| compound | symmetry | functional | remark | result |
|---|---|---|---|---|
| GaC3N5 | P21/c | r²SCAN+rVV10 | - | D_calc 3.33 g/cm^3; energy relative to the most stable decomposition products 100 meV atom⁻¹; energy of cohesion 5.65 eV per atom |
| Ag2IrWO6 | R-3 | r²SCAN | - | net magnetic moment μ 0.10 μB/atom |
| Mg2FeScMo2O8 | Pmma | r²SCAN+U | - | D_calc 4.80 g/cm^3; energy relative to the most stable decomposition products 17 meV atom⁻¹ |
| V2MoS6 | P63/mmc | r²SCAN+rVV10 | the magnetic order is undecided | net magnetic moment μ 0.00 μB/atom |
| Na2MnFe2(PO4)3 | C2/c | r²SCAN+U | - | maximum on-site magnetic moment 4.30 μB; saturation magnetic polarisation J_s 0.00 T; E(lowest non-FM order) − E(FM) -6 meV per magnetic atom |
| Ni2LaNO5 | P-1, No. 2 | r²SCAN+U | - | computed band gap E_g 0.76 eV |
| NbFeCaSrO6(111) slab | Cc, No. 9 | r²SCAN | - | E_surf 1.19 J/m2 |
| Zn3RhAs3 | R-3, No. 148 | r²SCAN+rVV10 | - | net magnetic moment μ 0.00 μB/atom |
| Hf3O | R-3c, No. 167 | r²SCAN | - | net magnetic moment μ 0.00 μB/atom |
| AlZnGeN3 | P2_1, No. 4 | r²SCAN | - | enthalpy of formation -0.76 eV per atom |
| CdTi3B4 | P-6m2, No. 187 | r²SCAN | - | bulk elastic modulus 171 GPa |
| TiZr3N5 | Cmc2_1, No. 36 | r²SCAN | - | cell volume per atom 11.6 Å^3/atom |
| GaMoSbSe5 | P1 | r²SCAN+rVV10 | - | D_calc 5.74 g/cm^3; energy relative to the most stable decomposition products 39 meV atom⁻¹; energy of cohesion 3.72 eV per atom |
| Ni6MoO8 | Fm-3m | r²SCAN+U | - | D_calc 6.38 g/cm^3; energy relative to the most stable decomposition products 110 meV atom⁻¹ |
| HfNi2O5 | Pbam, No. 55 | HSE06 | - | net magnetic moment μ 0.00 μB/atom |
| Ga4Cr2Lu(001) slab | I4/mmm, No. 139 | r²SCAN | - | E_surf 1.11 J/m2 |